We ran r²SCAN+rVV10 on tetragonal Ag2CuTaTe4 (P-42m) (remark: without LO-TO splitting) and found that its highest-frequency Γ mode without LO–TO splitting is 210 cm^-1.

When rhombohedral Rb4MnBr6 (R-3c) is calculated with r²SCAN+U+rVV10, the 1D u_rms(Rb) at 0 K is 0.057 Å, the 1D u_rms(Mn) at 0 K is 0.053 Å and the 1D u_rms(Br) at 0 K is 0.054 Å.

We ran DFT (r2SCAN) on the 2p core orbital of zinc in cubic RhZn (Pm-3m) (reference: zinc, in space group 194) and found that its Fermi-level-referenced binding energy (BE) is 1020.45 eV, its binding energy shift ΔEB is -1.35 eV, its initial-state contribution to the core-level shift is -1.42 eV and its BE shift due to core-hole screening is 0.07 eV.

When Zn2VO4 (C2/m) (at 300 K) is calculated with r²SCAN+U, the median speed of heat-carrying phonons along the highest-κ direction is 2.8 km/s and the median lifetime of heat-carrying phonons along the direction of highest thermal conductivity is 1.4 ps.